Formula, Symmetry, Method, Computed band gap [eV]
SrCa4CdSe6, C2/m, r2SCAN0, 3.9